Calculated properties

1. Pca2₁ Hf₀.₅Zr₀.₅O₂ with La on 6.25% and Ta on 6.25% of the cation sites, (001) film at -2% biaxial strain, one quasi-random Hf14Zr14La2Ta2O64 cell, single domain, axis 1 the long one and 3 along the polarization as counted from fluorite: r2SCAN+rVV10 (remark: not checked against measurements) piezoelectric constant d33,f of a clamped film (along its normal) -2.86 pm/V
2. polar orthorhombic (Pca21) HfO2, (001) film at 0% biaxial strain, single domain, axis 1 the long one and 3 along the polarization as counted from fluorite: DFT-LDA (remark: not checked against measurements) piezoelectric constant d33,f of a clamped film (along its normal) -3.64 pm/V
3. Sc-substituted wurtzite AlN (27.1% cation-site substitution), (0001) film at +1% biaxial strain, one quasi-random Al35Sc13N48 cell, single domain: DFT (PBEsol) (remark: not checked against measurements) piezoelectric constant d33,f of a clamped film (along its normal) 14.41 pm/V
4. polar o-HfO₂ with 6.25% of the cations replaced by Ca and 3.12% of the O sites left vacant as compensation, (001) film at 0% biaxial strain, one quasi-random Hf30Ca2O62 cell, single domain, axis 1 the long one and 3 along the polarization as counted from fluorite: r2SCAN meta-GGA (remark: not checked against measurements) piezoelectric constant d33,f of a clamped film (along its normal) -2.74 pm/V
5. Mg and Si co-doped wurtzite AlN (8.33% and 8.33% of cation sites, respectively), (0001) film at +2% biaxial strain, one quasi-random Al40Mg4Si4N48 cell, single domain: DFT (PBEsol) (remark: the same calculation in r2SCAN+rVV10 missed its lab check) piezoelectric constant d33,f of a clamped film (along its normal) 7.26 pm/V
6. Ga-substituted wurtzite Al₀.₆₇Sc₀.₃₃N (8.33% cation-site substitution), (0001) film at +2% biaxial strain, one quasi-random Al28Sc16Ga4N48 cell, single domain: r2SCAN+rVV10 (remark: this method missed its lab check) piezoelectric constant d33,f of a clamped film (along its normal) 19.33 pm/V
7. wurtzite GaN with La on 33.3% of the cation sites, (0001) film at -2% biaxial strain, one quasi-random Ga32La16N48 cell, single domain: DFT (PBEsol) (remark: the same calculation in r2SCAN+rVV10 missed its lab check; functionals disagree widely) piezoelectric constant d33,f of a clamped film (along its normal) 1.27 pm/V
8. Ca and Ta co-doped wurtzite GaN (33.3% and 16.7% of cation sites, respectively), stress-free, one quasi-random Ga24Ca16Ta8N48 cell, single domain: DFT-LDA (remark: the same calculation in r2SCAN+rVV10 missed its lab check; functionals disagree widely) piezoelectric constant d33,f of a clamped film (along c) 14.26 pm/V